Simulation summary

formula & space group & theory & result \\
\hline
K3AgNp2O9 & P-3m1 & r2SCAN & computed least direct gap with spin-orbit coupling 0.11 eV \\
monoclinic CaMo3O(PO4)3 & P21/m, monoclinic & r²SCAN+U & electron density of states mass 1.7 m_e; effective density of conduction states at 300 K 5.6e+19 per cm³; distance to the next conduction band of its spin 0.06 eV; distance to the conduction bottom of the other spin 0.80 eV; hole mass 3.8 m_e; hole density of states mass 5.3 m_e \\
orthorhombic TaNb14Pt & Cmmm, orthorhombic & r2SCAN & interband ε2 (3 eV) 18; interband ε2 (5 eV) 18 \\
tetragonal Hf2CuIn & I4/mmm, tetragonal & r2SCAN & states at the Fermi level 0.54 per eV per atom \\
orthorhombic YRuRh & Imma, orthorhombic & r2SCAN & electrons per atom (filled shells, Y 4d) 2.0; band centre from the Fermi level (filled shells, Y 4d) -2.43 eV; electrons per atom (filled shells, Ru 4d) 7.3; band centre from the Fermi level (filled shells, Ru 4d) -2.53 eV; electrons per atom (filled shells, Rh 4d) 8.3; band centre from the Fermi level (filled shells, Rh 4d) -2.58 eV \\
trigonal Sr3NiFe2O9 & P-3m1, trigonal & r²SCAN+U & formation energy -2.1 eV per atom \\
tetragonal Sr2NiGa3Ge4 & P-4m2, tetragonal & r2SCAN & formation energy -0.3 eV per atom \\
tetragonal Dy2Re3Si5 & P4/mnc, tetragonal & r2SCAN & resistivity times mean free path along worst axis 77.0 ×10⁻¹⁶ Ω m² \\
monoclinic Ba8Pt3Au2 & C2/m, monoclinic & r2SCAN & mean Bader basin volume (Ba) 38.8 Å³; mean Bader basin volume (Pt) 43.6 Å³; mean Bader basin volume (Au) 57.9 Å³ \\
tetragonal V2Rh3Zn & P4/mmm, tetragonal & r2SCAN & width of hyperbolic range 0.00 eV; mean interband ε2 from 800 to 2500 nm 49 \\
rhombohedral ordered BaTe0.5Se0.5 & R3m, rhombohedral & r²SCAN + spin-orbit coupling & r2SCAN gap with the coupling 2.13 eV \\
triclinic CuNiF5 & P-1, triclinic & r²SCAN+U & electron effective mass 2.40 electron masses \\